Q: What does r²SCAN give for an O atom (bonded to 1 In, 1 Ga and 2 Zn; 3.66 Å from the defect) at interstitial H (charge +1; as a hydroxyl; nearest metals Zn at 2.4 Å, Ga at 2.5 Å, In at 2.8 Å, In at 2.9 Å and Zn at 2.9 Å) in amorphous InGaZnO4 (remark: such values missed their lab check; a learned potential made the glass; includes a lasting rearrangement of the glass)?
A: The ¹⁷O quadrupolar coupling constant C_Q is -1.85 MHz and the η_Q is 0.71.